SCAN+rVV10 run on (010) AsBaBiCaCd surface (space group Cmc2₁, no. 36), 9.3 Å thick film (remark: doubtful: it includes the strain energy of another functional's geometry) finished: surface energy = 0.61 J/m²
hybrid DFT (HSE06) run on BaLaSr₄ (space group Amm2, no. 38) finished: calculated band gap = 0.00 eV
BEEF-vdW run on F₆SrZn₂ (space group C2/m, no. 12), V_Zn⁰ center, 36-atom supercell finished: largest spin moment on one atom = 0.224 μB
BEEF-vdW run on Cd₃Hg₂S₈Zn₃ (space group P3m1, no. 156), Zn_Hg⁰ center (site 2 of 2), 48-atom cell, μi = μi(pure element) (remark: doubtful: it includes the strain energy of another functional's geometry) finished: defect formation energy = -2.16 eV
DFT (r2SCAN) run on (110) Ca₂In₂NSr₂ surface (space group I4₁/amd, no. 141), 3.6 Å thick film finished: density of states within about 0.2 eV of the Fermi level = 0.761 states/eV per atom
rVV10 run on SnGe3Pb3C3 (space group R3m) finished: density of states within about 0.4 eV of the Fermi level = 0.420 states/eV per atom
HISS run on (100) Ag₂Au₈Cr surface (space group P1̄, no. 2), 9.8 Å thick film (remark: not the ground state; doubtful: it includes the strain energy of another functional's geometry) finished: surface energy = 1.08 J/m²
hybrid DFT (HSE06) run on NbW₃ (space group P4₂/mmc, no. 131) finished: density of states within about 0.4 eV of the Fermi level = 0.520 states/eV per atom
DFT (r2SCAN) run on InIrNiSc (space group F4̄3m, no. 216), Sc_Ir⁰ center, 32-atom cell, μi = μi(pure element) finished: defect formation energy = 2.11 eV
MACE-MPA-0 (machine-learned potential) run on Cl₅Rb₂STa (space group I4mm, no. 107), Sb_S center, site fraction 1/4 finished: substitution energy = 3.19 eV
hybrid DFT (HSE06) run on Cd₃Mg₂STe₄ (space group Cm, no. 8), Sb_Mg center, site fraction 1/6 finished: calculated widest gap near the Fermi level = 1.056 eV, calculated gap between filled and empty levels = 1.056 eV, net spin moment of the cell = 1 μB, largest spin moment on one atom = 0.475 μB
MACE-MPA-0 (machine-learned potential) run on Ti2PdNi2 (space group P4/mbm), (100) surface, 6.7 Å film finished: surface energy = 2.04 J/m²
DFT (r2SCAN) run on Au₁₂CuIn₃ (space group P4/mmm, no. 123), In_Au⁰ center (site 1 of 5), 32-atom supercell (remark: doubtful) finished: density of states within about 0.4 eV of the Fermi level = 0.331 states/eV per atom
DFT (r2SCAN) run on CGa₂Mo₂ (space group P6₃/mmc, no. 194), Li_Ga center, site fraction 1/16 finished: density of states within about 0.4 eV of the Fermi level = 0.446 states/eV per atom
DFT (r2SCAN) run on (101̄0) C₂NTaTi₂ surface (space group P3̄m1, no. 164), 10.6 Å thick film finished: density of states within about 0.2 eV of the Fermi level = 0.344 states/eV per atom
DFT-LDA run on chalcopyrite As₂GeMg, Co_Ge center, site fraction 1/10 finished: net spin moment of the cell = 1 μB, largest spin moment on one atom = 0.890 μB
DFT (PBEsol) run on AgCu₃S₈Si₂Zn₂ (space group C2, no. 5) finished: hole mass (harmonic mean over directions) = 0.591 m_e, shear modulus (Hill average) = 32.82 GPa, Young's modulus (Hill average) = 87.37 GPa, highest zone-centre vibration of the computed cell = 500.3 cm⁻¹, energy of mixing from Cu2ZnSiS4 and Ag2ZnSiS4 in the I-4 structure = 15.37 meV/atom, Poisson's ratio (Hill average) = 0.331
hybrid DFT (HSE06) run on zinc-blende GaAs (space group F-43m), Br substituting for As, 1 in 27 (remark: doubtful: it includes the strain energy of another functional's geometry) finished: substitution energy = 2.19 eV
hybrid DFT (HSE06) run on Li3NbO4 (space group I-43m), Cd substituting for Li, 1 in 12 finished: calculated widest gap near the Fermi level = 3.181 eV, calculated gap between filled and empty levels = 1.502 eV, net spin moment of the cell = 1 μB, largest spin moment on one atom = 0.469 μB
DFT-LDA run on Al4NP3 (space group R3m) finished: hole mass (harmonic mean over directions) = 0.346 m_e
MACE-MPA-0 (machine-learned potential) run on GeHfSiTi (space group P2₁/m, no. 11) finished: energy of formation = -0.71 eV per atom
DFT (PBEsol) run on ScPtAl (space group Pnma), (001) surface, 11.3 Å film finished: work function = 3.63 eV
r2SCAN+D3(BJ)-ATM run on LiLuTe2 (space group P-3m1) finished: hole mass (harmonic mean over directions) = 0.310 m_e
r2SCAN+rVV10 run on ScTaCr4 (space group F-43m), Mo substituting for Ta, 25% Mo finished: density of states within about 0.4 eV of the Fermi level = 0.557 states/eV per atom